Simulation summary

According to DFT (PBEsol), the monoclinic AuCuIn2O4(010) surface in C2/m, no. 12 (8.3 Å thick film) has a surface energy σ of 1.0 J/m2.

According to SevenNet-l3i5 (machine-learned potential), the trigonal ordered Mg0.25Zn0.75O(11-20) surface in P3m1, no. 156 (6.4 Å thick film) has a surface energy σ of 1.0 J/m2.

At the DFT (PBE) level, the C40 VSi2(0001) surface in P6_422, no. 181 (8.5 Å thick film) shows a surface energy σ of 2.1 J/m2.

At the MACE-MPA-0 (machine-learned potential) level, the orthorhombic SrPtIn2(001) surface in Cmcm, no. 63 (12.0 Å thick film) shows a surface energy σ of 0.7 J/m2.

According to DFT-LDA, the α-quartz SiO2(0001) surface (5.5 Å thick film) (remark: doubtful: it includes the strain energy of another functional's geometry) has a surface energy σ of 2.4 J/m2. When SiO2 (quartz, P3121) is measured, the mean surface energy is 0.78 J/m² (powder).

According to MACE-MPA-0 (machine-learned potential), the Mo(001) surface (6.3 Å thick film) has a surface energy σ of 3.2 J/m2. As measured, Mo (bcc, Im-3m) has a mean surface energy of 2.2 J/m².

At the DFT (PBEsol) level, the rhombohedral TiNbCN(11-20) surface in R3m, no. 160 (7.7 Å thick film) shows a surface energy σ of 3.2 J/m2.

At the DFT (PBEsol) level, the rhombohedral Ga2Se3(10-11) surface in R-3c, no. 167 (8.0 Å thick film) shows a surface energy σ of 0.0 J/m2.

According to DFT (PBE), the GaN(10-10) surface (8.3 Å thick film) (remark: doubtful: it includes the strain energy of another functional's geometry) has a surface energy σ of 1.6 J/m2.

At the DFT (PBE) level, the tetragonal ordered Sn0.5Si0.5O2(100) surface in P-42_1m, no. 113 (6.8 Å thick film) shows a surface energy σ of 0.8 J/m2.

At the DFT (PBE) level, the hexagonal NiS(10-10) surface (6.0 Å thick film) shows a surface energy σ of 0.3 J/m2.

At the optB88-vdW level, the tetragonal RhPb2(101) surface in I4/mcm, no. 140 (11.0 Å thick film) (remark: doubtful: it includes the strain energy of another functional's geometry) shows a surface energy σ of 0.6 J/m2.

At the DFT (PBE) level, the (100) surface of TiSiO4 in Cmmm (12.6 Å film) shows a surface energy σ of 0.5 J/m2.

According to DFT (PBEsol), the trigonal Ge3C(11-20) surface in P3m1, no. 156 (3.6 Å thick film) has a surface energy σ of 0.6 J/m2.

According to DFT (r2SCAN), the orthorhombic Hf2TiC3(010) surface in Cmmm, no. 65 (20.3 Å thick film) has a surface energy σ of 1.8 J/m2.

At the MS2 level, the monoclinic NaOH(010) surface in P2_1/m, no. 11 (10.1 Å thick film) (remark: doubtful: it includes the strain energy of another functional's geometry) shows a surface energy σ of 0.5 J/m2.

At the PET-MAD-S 1.6 (machine-learned potential) level, the (0001) surface of Lu in P63/mmc (13.4 Å film) shows a surface energy σ of 1.2 J/m2.

At the DFT-LDA level, the orthorhombic NiPdGe2(100) surface in Pmn2_1, no. 31 (7.1 Å thick film) (remark: doubtful: it includes the strain energy of another functional's geometry) shows a surface energy σ of 1.5 J/m2.

According to DFT (r2SCAN), the tetragonal HfZrNbN3(110) surface in I4mm, no. 107 (8.9 Å thick film) (remark: doubtful: it includes the strain energy of another functional's geometry) has a surface energy σ of 1.4 J/m2.

According to SevenNet-0 (machine-learned potential), the rhombohedral HfTaC2(11-20) surface in R-3m, no. 166 (4.8 Å thick film) has a surface energy σ of 3.2 J/m2.

According to PET-OMat-S (machine-learned potential), the rhombohedral AuAg3(11-20) surface in R-3m, no. 166 (8.8 Å thick film) has a surface energy σ of 0.8 J/m2.

According to PET-OMAD-S (machine-learned potential), the tetragonal Hf3CN2(001) surface in I4/mmm, no. 139 (13.8 Å thick film) has a surface energy σ of 1.2 J/m2.

According to PET-OMat-S (machine-learned potential), the trigonal InAl2N3(11-20) surface in P3m1, no. 156 (4.9 Å thick film) has a surface energy σ of 1.7 J/m2.

At the DFT (PBEsol) level, the hexagonal MoP(11-20) surface in P6_3/mmc, no. 194 (6.4 Å thick film) shows a surface energy σ of 2.4 J/m2.